Calculated properties

We ran r2SCAN+rVV10 on a free-standing (011) slab of polar orthorhombic (Pca21) Hf0.5Zr0.5O2 with 8 cation layers (c-polar, plane-by-plane Hf–Zr alternation, 1×(3O→2N) at each face per 37 Å² surface cell) (remark: not checked against measurements; includes the effect of the field from its faces' net charge; the bare film is only metastable) and found that its energy change from the bare film (per 3 O replaced by 2 N, taking up NH3 and giving off H2O, negative if favorable) is 4.236 eV. When a freestanding (111)-oriented nonpolar Pbcn HfO2 thin film with a thickness of 5 cation layers (orientation given for a 4.9 × 5.7 × 5.2 Å bulk cell, each surface carrying 2 adsorbed H2O per 48 Å²) is calculated with one-shot HSE06 on r2SCAN+rVV10 orbitals and geometries (remark: the same calculation in r2SCAN+rVV10 missed its lab check; the bare film is only metastable; it may have no barrier to the lower form; only metastable), the energy change from the bare film (per H2O taken up, negative if favorable) is -1.665 eV. We ran PBEsol on r2SCAN+rVV10 geometries on a freestanding (010)-oriented nonpolar Pbcn ZrO2 thin film with a thickness of 6 cation layers (orientation given for a 5.0 × 5.6 × 5.2 Å bulk cell, each surface carrying 1 adsorbed H2O per 26 Å²) (remark: the same calculation in r2SCAN+rVV10 missed its lab check; the Pbcn crystal isn't quite a minimum; the bare film is only metastable; it may have no barrier to the lower form; only metastable) and found that its energy change from the bare film (per H2O taken up, negative if favorable) is -3.043 eV. When a wurtzite AlN (0001) slab model (space group P63mc, 6 cation layers, no substrate) (3 H⁺ on the negative surface balanced by as many OH⁻ on the positive surface, adsorbed in a 33 Å² (2×2) cell) is calculated with PBEsol on r2SCAN+rVV10 geometries (remark: not checked against measurements; the bare film is only metastable), the energy change from the bare film (per pair of charges put on the faces, taking up H2O, negative if favorable) is -5.161 eV.